Calculated properties

* monoclinic InGaZnO4 in P2/m, monoclinic, nearest-neighbor N_O–Zn_Ga pair, Ga and Zn ordered in rows, charge +3, C1 symmetry, local vibrational mode: the 3rd highest of 3, mostly of atoms other than the defect's N: DFT-r2SCAN (remark: may lie within the host's longitudinal optical band) mode kinetic energy fraction on O at 1.36 Å from the defect N atom (higher value of 2 such neighbors) 0.43, fraction of the mode's kinetic energy on an O atom 1.36 Å from the defect's N (smaller fraction of 2 such atoms) 0.42, fraction of the mode's kinetic energy localized on the defect's N atom 0.07
* alpha-quartz SiO2 in P3_221, trigonal, Tc_Si, global-minimum configuration found for each charge state: DFT-HSE06 (remark: the supercell may bias an open shell's anisotropy; not checked against measurements) variation in defect formation energy with Fermi level at the top of the valence band, charge state +1, isotropic volume change of -1.5% 13 meV, variation in defect formation energy with Fermi level at the top of the valence band, charge state +1, isotropic volume change of +1.5% -8 meV, formation energy at -2% (001) biaxial strain relative to the unstrained crystal, charge state +1, Fermi level at the valence band maximum 11 meV, formation energy at +2% (001) biaxial strain relative to the unstrained crystal, charge state +1, Fermi level at the valence band maximum 8 meV, strain-induced shift in formation energy for the lowest-energy defect orientation, uniaxial stress along [100], -1% strain, q = +1, E_F = E_VBM -12 meV, strain-induced shift in formation energy for the lowest-energy defect orientation, uniaxial stress along [100], +1% strain, q = +1, E_F = E_VBM 1 meV